Calculated properties

When platinum atoms randomly occupying nickel lattice sites in cubic NiSi2 (nickel disilicide) in Fm-3m (12.1 per 100 lattice sites, or 36% of the Ni sites) is calculated with DFT-PBEsol, the typical Pt–Pt nearest-neighbor distance is 3.90 Å, the typical separation of Pt from its nearest Ni neighbour is 3.87 Å, the typical separation of Pt from its nearest Si neighbour is 2.45 Å, the typical Ni–Ni nearest-neighbor distance is 3.81 Å, the typical separation of Ni from its nearest Si neighbour is 2.33 Å and the typical Si–Si nearest-neighbor distance is 2.62 Å. We ran r2SCAN molecular dynamics on the recoil ejection of HfBr from the surface of (-111) surface of monoclinic HfO2, originally clean, then Br-substituted (O replaced by 2 Br, 0.8 per nm²) (kick along the outward normal to the group HfBr as a whole with ligands that it shared with its neighbours, which has 6 Hf-O and 1 Br-Hf bonds to the surface and whose Hf lies 2.67 Å below the highest atom, 1.31 nm² cell at 0 K, one trajectory after a recoil of 20.61 eV, the departing fragment being the kicked atoms with any ligands that hung on them, less any that have broken away) and found that its inward force on the departing fragment at 120.48 fs is 3.49 eV/Å, its inward force on the departing fragment at 143.96 fs is 1.03 eV/Å, its inward force on the departing fragment at 170.73 fs is 1.74 eV/Å, its inward force on the departing fragment at 199.67 fs is 2.15 eV/Å, its inward force on the departing fragment at 229.71 fs is 0.37 eV/Å and its inward force on the departing fragment at 262.84 fs is -0.37 eV/Å.